First-principles data

an adatom of Au on free-standing monolayer GaTe
functional: hybrid DFT (HSE06)
remark: the same atoms are lower as another defect; not checked against measurements
formation energy of the neutral defect relative to bulk fcc Au: 1.99 eV

In_Al near the a-Al2O3/a-InGaZnO4 interface, 0.8 Å into the amorphous Al2O3 from interface 1, at a site bonded to 4 O, Fermi level at the VBM of amorphous InGaZnO4, against tetragonal In and fcc Al
functional: HISS
remark: one site in one model; not converged with the cell's size; a hybrid's energy for a metal is a doubtful reference; not checked against measurements
formation energy, charge state 0: 4.97 eV

a-InGaO (In:Ga = 1:5), Ga atom (neighbours O at 1.84, 1.86 and 1.90 Å; nearest metal Ga at 2.91 Å; 1.82 Å from the defect) with the most spin in its sphere at an O vacancy (charge +1; the missing O was bonded to 3 Ga; nearest metals Ga at 1.8 Å, Ga at 1.8 Å, Ga at 2.0 Å, Ga at 3.3 Å and Ga at 3.5 Å)
functional: HSE06 on r²SCAN geometries
remark: a learned potential made the glass; this form is never the stable one in HSE06
atomic s spin population ρs in the PAW sphere: 0.116 electrons
spin-up minus spin-down p occupancy of the atom's PAW sphere: 0.115 electrons
d-orbital spin population in the atom's PAW sphere: 0.009 electrons

C2H5_ad → C2H4_ad + H_ad on PtSi (011) (Si-terminated, axes b < a < c)
functional: harmonic transition-state theory on RPBE//rev-vdW-DF2
log10 kf(200 °C) in s⁻¹: -2.0
log10 kf(300 °C) in s⁻¹: 0.6
log10 kf(400 °C) in s⁻¹: 2.5
log₁₀(k_−1/s⁻¹), reverse step, per site with θ = 1 for each reacting adsorbate, T = 300 °C: -0.3

gas-phase reaction Ge(iBu)Cl3 → GeHCl3 + Me2C=CH2
functional: ωB97M(2)//PBE0-D3(BJ)
remark: not checked against measurements
HTS − H_reactants at 298 K, single step: 308.2 kJ mol⁻¹

amorphous SiO2 with 4.1 OH per nm², band of the Si-O stretch of O bonded to Hf and Si (mixed with the motion of the slab's own bonds; one mode per cell) at the reacting site before the step O-H* + O-HfCl3* → (O)2HfCl2* + HCl (earlier: HfCl4 binds at O-H and loses Cl as HCl), 1.5 nm² cell
functional: DFT (PBEsol)
remark: not checked against measurements; one small patch, and a learned potential made the glass
infrared intensity per cell for polarization perpendicular to the surface: 300 km/mol

gas-phase dissociative electron attachment e⁻ + SiMe3(NHSiMe3) → SiMe2(NHSiMe3) + CH3⁻
functional: B2GP-PLYP-D3(BJ)//ωB97X-D3(BJ)
remark: not checked against measurements
thermochemical threshold Eth(0 K): 3.89 eV

HfO2 (amorphous), reaction Hf-O + H2O → Hf-OH + H-O of one molecule with one Hf-O bond, at one 1.92 Å bond picked for a low transition state and for a low product, with the attacked Hf bonded to 7 O, and the leaving O to 2 Hf at an angle of 113° to the bond
functional: transition-state theory on r²SCAN+rVV10
remark: not checked against measurements; a learned potential made the glass; other bonds change too; may be several orders of magnitude too high; the search is unsure in glasses with a metal; the attacked bond doesn't fully break; no tunnelling or back reaction
log10 of the rate constant in s⁻¹ from the pre-reaction complex at 25 °C: 11.0
base-10 logarithm of the per-bond reaction rate in s⁻¹ under equilibrium with the gas phase (p = 1 bar, T = 25 °C): 11.0

initially bare TiN(100), after adsorbing 2.8 H per nm², reaction H(g) → H(surface), 0.71 nm² cell
functional: rev-vdW-DF2//r²SCAN+rVV10
remark: not checked against measurements
ΔEr averaged over coverage from 0 to this value: -2.12 eV

gaseous AlCl(SH), name: chloro(sulfanyl)aluminium
functional: binary-encounter-Bethe (BEB) theory on Hartree-Fock orbitals with an ωB97M-V threshold
remark: not checked against measurements
electron-impact ionisation rate coefficient for Maxwellian electrons at kT = 2 eV: 4.8e-16 m³/s
electron-impact ionisation rate coefficient for Maxwellian electrons at kT = 3 eV: 3.2e-15 m³/s
electron-impact ionisation rate coefficient for Maxwellian electrons at kT = 5 eV: 1.8e-14 m³/s
electron-impact ionisation rate coefficient for Maxwellian electrons at kT = 10 eV: 8.4e-14 m³/s

gaseous Ru(CO)4(NMe3), name: tetracarbonyl(trimethylamine)ruthenium
functional: ωB97M-V//ωB97X-D3(BJ)
energy change of the cation on relaxation from the neutral geometry: -1.05 eV

gas-phase ion-pair formation e⁻ + ZnMe(NMe2) → ZnMe⁺ + NMe2⁻ + e⁻
functional: r²SCAN-D4//ωB97X-D3(BJ)
remark: not checked against measurements
thermochemical threshold Eth(0 K): 9.79 eV